Crystal & Symmetry & Case & lab value & Method & Remark & Total magnetic moment per atom [μB/atom] \\
\hline
Cr1 Mo3 N4 & C2/m & external pressure of 15 GPa & - & HSEsol & - & 0.00 \\
Br1 Mn2 P1 & P3m1 & using the Mn2PI cell parameters & - & LDA & - & 0.02 \\
B4 Gd1 Ni4 & P42/nmc & - & - & PBE+U & - & 0.80 \\
Fe2 La1 O6 Sb1 & R32 & using the LaSc2SbO6 cell parameters & - & r2SCAN & - & 1.00 \\
B1 Ni1 O4 Sn1 & Cmce & - & - & PBE+U & - & 0.00 \\
Co1 Mn1 Te2 & Pmma & (001) biaxial strain, ε∥ = -3%, ε⊥ = 0 & - & AM05 & - & 0.49 \\
Cu1 Mn1 Pd2 & Pmmm & - & - & PBE & not the ground state & 1.10 \\
GaVS2Se2 & P-4m2 & -4.5% biaxial strain in the (001) plane & - & LDA & - & 0.16 \\
Au1 Ni3 & Pm-3m & - & Ni0.75Au0.25 (alloy, Fm-3m): saturation moment per atom = 0.32 μB (quenched solid solution, from saturation magnetisation extrapolated to 0 K) & r2SCAN & doubtful & 0.51 \\
Co5 Ge6 Hf1 Ni1 & Cmm2 & external pressure of 10 GPa & - & PBEsol & - & 0.02 \\
Cl3 Fe1 Rb1 & P63/mmc & (0001) biaxial strain, ε = +1% & - & r2SCAN & - & 0.80 \\
Ag3 Co3 Sn2 & Pmm2 & (100) biaxial strain, ε = -2% & - & PBE & doubtful: the k-mesh, or the interpolation on it, may be too coarse & 0.55 \\